Simulation summary

DFT-PBEsol run on Mn2CoFe3 (P-3m1) finished: mixing enthalpy with respect to Pm-3m CoFe and Pm-3m MnFe = 49.38 meV per atom